First-principles data

* triclinic C$_{12}$H$_{12}$Br$_2$Cl$_2$CuN$_2$ (#2): r2SCAN+rVV10 V$_{zz}$ at the Cl nucleus 34.7 ×10²¹ V/m², EFG asymmetry parameter η at the Cl site 0.15, magnitude of C$_Q$(Cl) 68.5 MHz, position of the highest-frequency peak in the chlorine NQR spectrum 34.4 MHz
* tetragonal YMg$_4$Pt$_{15}$ (#123): DFT (r2SCAN) V$_{zz}$ at the Y nucleus -0.30 ×10²¹ V/m², EFG asymmetry parameter η at the Y site 0.00
* Zn4InAs3 (R-3m): DFT (r2SCAN) V$_{zz}$ at the In nucleus -1.34 ×10²¹ V/m², EFG asymmetry parameter η at the In site 0.00, magnitude of C$_Q$(In) 25.0 MHz, position of the highest-frequency peak in the indium NQR spectrum 4.17 MHz
* tetragonal Sc$_5$MgZr$_4$ (#123): DFT (r2SCAN) V$_{zz}$ at the Mg nucleus -0.51 ×10²¹ V/m², EFG asymmetry parameter η at the Mg site 0.00, magnitude of C$_Q$(Mg) 2.47 MHz, position of the highest-frequency peak in the magnesium NQR spectrum 0.741 MHz
* Sc8CoAg2 (Cm): DFT (r2SCAN) V$_{zz}$ at the Co nucleus -9.13 ×10²¹ V/m², EFG asymmetry parameter η at the Co site 0.58, magnitude of C$_Q$(Co) 92.7 MHz, position of the highest-frequency peak in the cobalt NQR spectrum 19.2 MHz, V$_{zz}$ at the Ag nucleus 6.41 ×10²¹ V/m², EFG asymmetry parameter η at the Ag site 0.46
* monoclinic RbPaTe$_2$Cl (#11): r2SCAN+rVV10 V$_{zz}$ at the Rb nucleus -1.84 ×10²¹ V/m², EFG asymmetry parameter η at the Rb site 0.56, magnitude of C$_Q$(Rb) 5.94 MHz, position of the highest-frequency peak in the rubidium NQR spectrum 3.12 MHz, V$_{zz}$ at the Cl nucleus 3.05 ×10²¹ V/m², EFG asymmetry parameter η at the Cl site 0.08
* CaZrRuO6 (P-31c): DFT (r2SCAN) V$_{zz}$ at the Ca nucleus -0.24 ×10²¹ V/m², EFG asymmetry parameter η at the Ca site 0.00, magnitude of C$_Q$(Ca) 0.232 MHz, position of the highest-frequency peak in the calcium NQR spectrum 0.050 MHz, V$_{zz}$ at the Zr nucleus 5.48 ×10²¹ V/m², EFG asymmetry parameter η at the Zr site 0.00
* triclinic Mg$_4$MnN$_4$ (#2): DFT (r2SCAN) V$_{zz}$ at the Mn nucleus -8.79 ×10²¹ V/m², EFG asymmetry parameter η at the Mn site 0.62, magnitude of C$_Q$(Mn) 70.2 MHz, position of the highest-frequency peak in the manganese NQR spectrum 19.8 MHz